Calculated properties

Calculations on an inhibitor layer of trimethoxy(propyl)silane (bound by Si(nPr)(OMe)3 → SiC6H15O3* + ½ H2) on bare Co(0001) (1.47 nm² cell, 0.7 molecules per nm²) with r2SCAN+rVV10 (remark: a molecule has in effect broken) yield a mean d_Si-Co at the adsorbate-surface interface of 2.22 Å, a mean d_C-Co at the adsorbate-surface interface of 2.07 Å, a mean d_O-Co at the adsorbate-surface interface of 2.13 Å, an average Bader partial charge of the largest surface-bound fragment of a molecule of -0.50 e and a Δμ per cell vs. the uninhibited surface (positive for positive end outward) of 0.94 e Å.